Computed values

compound  symmetry  system  functional  remark  result
KZn4Sb3O12  R3  positive charge carriers (holes)  HSE06 + SOC  The holes are so heavy that they may hop rather than move in bands, which the calculation assumes  900 K Seebeck coefficient when doped to 1e+18 carriers per cubic centimeter 887 μV/K; 900 K Seebeck coefficient when doped to 1e+19 carriers per cubic centimeter 688 μV/K; 900 K Seebeck coefficient when doped to 1e+20 carriers per cubic centimeter 490 μV/K; 900 K Seebeck coefficient when doped to 1e+21 carriers per cubic centimeter 291 μV/K
KTlO2  R-3m  holes  r2SCAN + SOC  The undoped crystal's own electrons and holes change the coefficient by 10 μV/K or more up to 10¹⁸ per cm³ at 900 K, and the second set's often at heavier doping and lower temperature too. Those values hang on the gap, and on giving electrons and holes the same relaxation time. r2SCAN usually makes a gap too narrow. HSE06 gives these bands a gap of 2.04 eV  900 K Seebeck coefficient when doped to 1e+18 carriers per cubic centimeter 782 μV/K; 900 K Seebeck coefficient when doped to 1e+19 carriers per cubic centimeter 692 μV/K; 900 K Seebeck coefficient when doped to 1e+20 carriers per cubic centimeter 495 μV/K; 900 K Seebeck coefficient when doped to 1e+21 carriers per cubic centimeter 298 μV/K
orthorhombic SiSe2  Ibam  positive charge carriers (holes)  r2SCAN + SOC  -  900 K Seebeck coefficient when doped to 1e+18 carriers per cubic centimeter 740 μV/K; 900 K Seebeck coefficient when doped to 1e+19 carriers per cubic centimeter 542 μV/K; 900 K Seebeck coefficient when doped to 1e+20 carriers per cubic centimeter 344 μV/K; 900 K Seebeck coefficient when doped to 1e+21 carriers per cubic centimeter 151 μV/K
Ba2La3Si3O12F  P63/m  positive charge carriers (holes)  r2SCAN + SOC  The holes are so heavy that they may hop rather than move in bands, which the calculation assumes  900 K Seebeck coefficient when doped to 1e+18 carriers per cubic centimeter 809 μV/K; 900 K Seebeck coefficient when doped to 1e+19 carriers per cubic centimeter 611 μV/K; 900 K Seebeck coefficient when doped to 1e+20 carriers per cubic centimeter 413 μV/K; 900 K Seebeck coefficient when doped to 1e+21 carriers per cubic centimeter 221 μV/K
TlZrF5  P21/c  CB electrons  HSE06 + SOC  -  900 K Seebeck coefficient when doped to 1e+18 carriers per cubic centimeter -730 μV/K; 900 K Seebeck coefficient when doped to 1e+19 carriers per cubic centimeter -531 μV/K; 900 K Seebeck coefficient when doped to 1e+20 carriers per cubic centimeter -334 μV/K; 900 K Seebeck coefficient when doped to 1e+21 carriers per cubic centimeter -144 μV/K
Sr2Zn3O5  Immm  electrons  r2SCAN + SOC  The undoped crystal's own electrons and holes change the coefficient by 10 μV/K or more up to 10¹⁸ per cm³ at 900 K, and the second set's often at heavier doping and lower temperature too. Those values hang on the gap, and on giving electrons and holes the same relaxation time. r2SCAN usually makes a gap too narrow. HSE06 gives these bands a gap of 2.01 eV  900 K Seebeck coefficient when doped to 1e+18 carriers per cubic centimeter -476 μV/K; 900 K Seebeck coefficient when doped to 1e+19 carriers per cubic centimeter -303 μV/K; 900 K Seebeck coefficient when doped to 1e+20 carriers per cubic centimeter -132 μV/K
HfS2  R-3m  positive charge carriers (holes)  HSE06 + SOC  -  900 K Seebeck coefficient when doped to 1e+18 carriers per cubic centimeter 722 μV/K; 900 K Seebeck coefficient when doped to 1e+19 carriers per cubic centimeter 524 μV/K; 900 K Seebeck coefficient when doped to 1e+20 carriers per cubic centimeter 326 μV/K; 900 K Seebeck coefficient when doped to 1e+21 carriers per cubic centimeter 140 μV/K
ordered Cd0.8Zn0.2O  R3m  CB electrons  HSE06 + SOC  -  900 K Seebeck coefficient when doped to 1e+18 carriers per cubic centimeter -418 μV/K; 900 K Seebeck coefficient when doped to 1e+19 carriers per cubic centimeter -230 μV/K; 900 K Seebeck coefficient when doped to 1e+20 carriers per cubic centimeter -84 μV/K
Hg(OH)F  P212121  CB electrons  HSE06 + SOC  -  900 K Seebeck coefficient when doped to 1e+18 carriers per cubic centimeter -557 μV/K; 900 K Seebeck coefficient when doped to 1e+19 carriers per cubic centimeter -360 μV/K; 900 K Seebeck coefficient when doped to 1e+20 carriers per cubic centimeter -174 μV/K
LT-Mg2NiH4  -  positive charge carriers (holes)  r2SCAN + SOC  -  900 K Seebeck coefficient when doped to 1e+18 carriers per cubic centimeter 807 μV/K; 900 K Seebeck coefficient when doped to 1e+19 carriers per cubic centimeter 608 μV/K; 900 K Seebeck coefficient when doped to 1e+20 carriers per cubic centimeter 410 μV/K; 900 K Seebeck coefficient when doped to 1e+21 carriers per cubic centimeter 214 μV/K
Ca4GeN4  P21/c  CB electrons  HSE06 + SOC  -  900 K Seebeck coefficient when doped to 1e+18 carriers per cubic centimeter -516 μV/K; 900 K Seebeck coefficient when doped to 1e+19 carriers per cubic centimeter -320 μV/K; 900 K Seebeck coefficient when doped to 1e+20 carriers per cubic centimeter -142 μV/K
ordered WSe0.5S1.5  Pm  positive charge carriers (holes)  HSE06 + SOC  -  900 K Seebeck coefficient when doped to 1e+18 carriers per cubic centimeter 593 μV/K; 900 K Seebeck coefficient when doped to 1e+19 carriers per cubic centimeter 396 μV/K; 900 K Seebeck coefficient when doped to 1e+20 carriers per cubic centimeter 212 μV/K; 900 K Seebeck coefficient when doped to 1e+21 carriers per cubic centimeter 89 μV/K
FeSi-type RuSi  P213  holes  HSE06 + SOC  -  900 K Seebeck coefficient when doped to 1e+18 carriers per cubic centimeter 18 μV/K; 900 K Seebeck coefficient when doped to 1e+19 carriers per cubic centimeter 95 μV/K; 900 K Seebeck coefficient when doped to 1e+20 carriers per cubic centimeter 328 μV/K; 900 K Seebeck coefficient when doped to 1e+21 carriers per cubic centimeter 188 μV/K
HoWO4Cl  C2/m  positive charge carriers (holes)  HSE06 hybrid DFT  -  900 K Seebeck coefficient when doped to 1e+18 carriers per cubic centimeter 763 μV/K; 900 K Seebeck coefficient when doped to 1e+19 carriers per cubic centimeter 565 μV/K; 900 K Seebeck coefficient when doped to 1e+20 carriers per cubic centimeter 366 μV/K; 900 K Seebeck coefficient when doped to 1e+21 carriers per cubic centimeter 159 μV/K
2H-AgInO2  -  positive charge carriers (holes)  HSE06 + SOC  -  900 K Seebeck coefficient when doped to 1e+18 carriers per cubic centimeter 846 μV/K; 900 K Seebeck coefficient when doped to 1e+19 carriers per cubic centimeter 649 μV/K; 900 K Seebeck coefficient when doped to 1e+20 carriers per cubic centimeter 450 μV/K; 900 K Seebeck coefficient when doped to 1e+21 carriers per cubic centimeter 249 μV/K
Ba2InSbS5  Cmc21  CB electrons  r2SCAN + SOC  -  900 K Seebeck coefficient when doped to 1e+18 carriers per cubic centimeter -679 μV/K; 900 K Seebeck coefficient when doped to 1e+19 carriers per cubic centimeter -481 μV/K; 900 K Seebeck coefficient when doped to 1e+20 carriers per cubic centimeter -284 μV/K; 900 K Seebeck coefficient when doped to 1e+21 carriers per cubic centimeter -96 μV/K
InTa3O9  P21/m  CB electrons  r2SCAN + SOC  -  900 K Seebeck coefficient when doped to 1e+18 carriers per cubic centimeter -674 μV/K; 900 K Seebeck coefficient when doped to 1e+19 carriers per cubic centimeter -476 μV/K; 900 K Seebeck coefficient when doped to 1e+20 carriers per cubic centimeter -284 μV/K; 900 K Seebeck coefficient when doped to 1e+21 carriers per cubic centimeter -120 μV/K
CuAlGeTe4  I-4  positive charge carriers (holes)  r2SCAN + SOC  The undoped crystal's own electrons and holes change the coefficient by 10 μV/K or more up to 10¹⁸ per cm³ at 300 K, up to 10¹⁹ at 600 K and up to 10²⁰ at 900 K, and the second set's often at heavier doping and lower temperature too. Those values hang on the gap, and on giving electrons and holes the same relaxation time. r2SCAN usually makes a gap too narrow. HSE06 gives these bands a gap of 0.56 eV  900 K Seebeck coefficient when doped to 1e+18 carriers per cubic centimeter 27 μV/K; 900 K Seebeck coefficient when doped to 1e+19 carriers per cubic centimeter 90 μV/K; 900 K Seebeck coefficient when doped to 1e+20 carriers per cubic centimeter 229 μV/K; 900 K Seebeck coefficient when doped to 1e+21 carriers per cubic centimeter 113 μV/K
As2Te3O11  P-1  positive charge carriers (holes)  HSE06 + SOC  -  900 K Seebeck coefficient when doped to 1e+18 carriers per cubic centimeter 772 μV/K; 900 K Seebeck coefficient when doped to 1e+19 carriers per cubic centimeter 574 μV/K; 900 K Seebeck coefficient when doped to 1e+20 carriers per cubic centimeter 376 μV/K; 900 K Seebeck coefficient when doped to 1e+21 carriers per cubic centimeter 183 μV/K
Ba3Bi2TeO9  P-3c1  CB electrons  r2SCAN + SOC  -  900 K Seebeck coefficient when doped to 1e+18 carriers per cubic centimeter -567 μV/K; 900 K Seebeck coefficient when doped to 1e+19 carriers per cubic centimeter -370 μV/K; 900 K Seebeck coefficient when doped to 1e+20 carriers per cubic centimeter -185 μV/K; 900 K Seebeck coefficient when doped to 1e+21 carriers per cubic centimeter -66 μV/K
LiSrSb  Pnma  holes  r2SCAN + SOC  The undoped crystal's own electrons and holes change the coefficient by 10 μV/K or more up to 10¹⁸ per cm³ at 900 K, and the second set's often at heavier doping and lower temperature too. Those values hang on the gap, and on giving electrons and holes the same relaxation time. r2SCAN usually makes a gap too narrow. HSE06 gives these bands a gap of 1.01 eV  900 K Seebeck coefficient when doped to 1e+18 carriers per cubic centimeter 486 μV/K; 900 K Seebeck coefficient when doped to 1e+19 carriers per cubic centimeter 347 μV/K; 900 K Seebeck coefficient when doped to 1e+20 carriers per cubic centimeter 175 μV/K
CaBi2O4  C2/m  positive charge carriers (holes)  HSE06 + SOC  -  900 K Seebeck coefficient when doped to 1e+18 carriers per cubic centimeter 824 μV/K; 900 K Seebeck coefficient when doped to 1e+19 carriers per cubic centimeter 625 μV/K; 900 K Seebeck coefficient when doped to 1e+20 carriers per cubic centimeter 427 μV/K; 900 K Seebeck coefficient when doped to 1e+21 carriers per cubic centimeter 232 μV/K
Sc2TeSe2  Immm  CB electrons  HSE06 + SOC  -  900 K Seebeck coefficient when doped to 1e+18 carriers per cubic centimeter -682 μV/K; 900 K Seebeck coefficient when doped to 1e+19 carriers per cubic centimeter -489 μV/K; 900 K Seebeck coefficient when doped to 1e+20 carriers per cubic centimeter -294 μV/K; 900 K Seebeck coefficient when doped to 1e+21 carriers per cubic centimeter -122 μV/K
orthorhombic CaCl2  Pnnm  CB electrons  HSE06 + SOC  -  900 K Seebeck coefficient when doped to 1e+18 carriers per cubic centimeter -680 μV/K; 900 K Seebeck coefficient when doped to 1e+19 carriers per cubic centimeter -483 μV/K; 900 K Seebeck coefficient when doped to 1e+20 carriers per cubic centimeter -293 μV/K; 900 K Seebeck coefficient when doped to 1e+21 carriers per cubic centimeter -147 μV/K